formula	space group	system	functional	remark	result
FePt2Ag	C2/m, #12	-	DFT-PBE	-	mean density of states in a window of roughly ±0.4 eV centred on E_F 0.797 states/eV per atom; spin polarisation near the Fermi level -55.86 %; maximum local spin moment 3.248 Bohr magnetons
NbW3Se8	P-6m2, #187	As atom occupying a Se lattice site (AsSe) (site 2 of 4), 1 in 24	optB88-vdW	-	mean density of states in a window of roughly ±0.4 eV centred on E_F 0.350 states/eV per atom
TiTa2VO8	P2/m, #10	-	DFT-PBEsol	-	mean density of states in a window of roughly ±0.4 eV centred on E_F 0.475 states/eV per atom; spin polarisation near the Fermi level 53.15 %; maximum local spin moment 1.843 Bohr magnetons
Zr2Ni	I4/mcm, #140	-	DFT (LDA)	-	mean density of states in a window of roughly ±0.4 eV centred on E_F 1.033 states/eV per atom
1T-PtSe2	P-3m1	neutral Pt-on-Se antisite, under +2.4% of biaxial strain in the (0001) plane, 27-atom cell	GFN1-xTB (tight binding)	doubtful: it relaxed to a cell whose proportions differ from the given one's by over 8%	mean density of states in a window of roughly ±0.4 eV centred on E_F 0.300 states/eV per atom
TaC	Immm, #71	-	DFT-PBEsol	-	mean density of states in a window of roughly ±0.4 eV centred on E_F 0.320 states/eV per atom
PdPtCd4Zn2	Pmm2, #25	-	DFT-PBE	-	mean density of states in a window of roughly ±0.4 eV centred on E_F 0.351 states/eV per atom
Ba3In2Sb4	C2/m, #12	-	DFT-PBE	-	mean density of states in a window of roughly ±0.4 eV centred on E_F 0.226 states/eV per atom
TaWMo2Si8	Pmmm, #47	neutral Ta on the Si site (TaSi) (next to 4 Mo, 5 Si and 1 Ta), 24-atom cell	r2SCAN+rVV10	-	mean density of states in a window of roughly ±0.4 eV centred on E_F 0.213 states/eV per atom
AgCuAl	Imm2, #44	neutral Al on the Cu site (AlCu), 27-atom cell	DFT (r2SCAN)	-	mean density of states in a window of roughly ±0.4 eV centred on E_F 0.215 states/eV per atom
orthorhombic NiSi	Pnma, #62	Au atom occupying a Ni lattice site (AuNi), 12.5% Au	DFT-PBE	-	mean density of states in a window of roughly ±0.4 eV centred on E_F 0.330 states/eV per atom
PtTe	R-3m	-	rev-vdW-DF2	-	mean density of states in a window of roughly ±0.4 eV centred on E_F 0.508 states/eV per atom
HfTaNbC3	I4mm, #107	Mo atom occupying a Nb lattice site (MoNb), 1 in 5	DFT-PBEsol	-	mean density of states in a window of roughly ±0.4 eV centred on E_F 0.316 states/eV per atom
Ta2NbMo4	Fmm2	W substituting for Mo (site 3 of 4), 25% W	RPBE	-	mean density of states in a window of roughly ±0.4 eV centred on E_F 0.653 states/eV per atom
ZrTiSi2	Pmn21, #31	Ta atom occupying a Ti lattice site (TaTi), 25% Ta	MS2	-	mean density of states in a window of roughly ±0.4 eV centred on E_F 0.370 states/eV per atom
SrPd2PAs	P4mm, #99	-	DFT-PBE	-	mean density of states in a window of roughly ±0.4 eV centred on E_F 0.397 states/eV per atom; modulus of rigidity (Hill average) 33.78 GPa; isotropic Young's modulus in the Voigt–Reuss–Hill (VRH) scheme 87.41 GPa; C11 142.2 GPa; C12 47.94 GPa; C13 40.70 GPa
ZrTaTe4	P-3m1, #164	Sb atom occupying a Ta lattice site (SbTa), 1 in 4	DFT-PBE	-	mean density of states in a window of roughly ±0.4 eV centred on E_F 0.384 states/eV per atom
RuIrBr6	P-31m	-	PBE+D3(BJ)	-	mean density of states in a window of roughly ±0.4 eV centred on E_F 0.375 states/eV per atom
Ti7WC4	R3m, #160	-	SCAN	-	mean density of states in a window of roughly ±0.4 eV centred on E_F 0.589 states/eV per atom
HfTiC2	R-3m, #166	neutral O interstitial defect (O_i), 28-atom cell	DFT-PBEsol	-	mean density of states in a window of roughly ±0.4 eV centred on E_F 0.178 states/eV per atom
SrInAl2As	P3m1, #156	Pb atom occupying an As lattice site (PbAs), 1 in 6	optB86b-vdW	-	mean density of states in a window of roughly ±0.4 eV centred on E_F 0.342 states/eV per atom
RuNi6Al7	P4/mmm, #123	Fe atom occupying a Ni lattice site (FeNi) (site 1 of 3), 8.33% Fe	DFT-PBE	-	mean density of states in a window of roughly ±0.4 eV centred on E_F 0.478 states/eV per atom; spin polarisation near the Fermi level 1.08 %; total spin magnetic moment of the cell 1.079 Bohr magnetons; maximum local spin moment 0.930 Bohr magnetons
Ti2Sn2MoSe10	C2, #5	-	r2SCAN+rVV10	-	mean density of states in a window of roughly ±0.4 eV centred on E_F 0.415 states/eV per atom
NbMoSe4	Pmma, #51	-	PBE+D3(BJ)	doubtful	mean density of states in a window of roughly ±0.4 eV centred on E_F 0.498 states/eV per atom
CSi5	C2/m, #12	As atom occupying a C lattice site (AsC), 1 in 6	GFN1-xTB (tight binding)	-	mean density of states in a window of roughly ±0.4 eV centred on E_F 0.185 states/eV per atom
In	Fm-3m, #225	-	DFT-PBE	-	mean density of states in a window of roughly ±0.4 eV centred on E_F 0.479 states/eV per atom
TaNb3N4	P-6m2, #187	neutral vacancy on the N sublattice (VN) (next to 6 Nb), 32-atom cell	DFT-PBE	-	mean density of states in a window of roughly ±0.4 eV centred on E_F 0.336 states/eV per atom
HfTa2Nb3N6	Pm, #6	neutral Ta on the Nb site (TaNb) (site 2 of 3), 24-atom cell	DFT (r2SCAN)	-	mean density of states in a window of roughly ±0.4 eV centred on E_F 0.258 states/eV per atom
Pd6GeSi2	P3, #143	Bi atom occupying a Si lattice site (BiSi) (site 1 of 2), 1 in 6	revPBE	-	mean density of states in a window of roughly ±0.4 eV centred on E_F 0.217 states/eV per atom
W2GeSi3	Imma, #74	-	DFT-PBE	-	mean density of states in a window of roughly ±0.4 eV centred on E_F 0.173 states/eV per atom
Ta2Se	P4/nmm	neutral Se vacancy, 24-atom cell	r2SCAN+D3(BJ)	-	mean density of states in a window of roughly ±0.4 eV centred on E_F 0.516 states/eV per atom
SnGeSe4	P2/m	As substituting for Se (next to 2 Ge and 1 Sn), 1 in 16	DFT (r2SCAN)	-	mean density of states in a window of roughly ±0.4 eV centred on E_F 0.232 states/eV per atom